Simulation summary

- MgCuO2 (Cmme, orthorhombic), +1.5% uniaxial strain along [010]: r2SCAN+D3(BJ) volume per atom 9 A^3/atom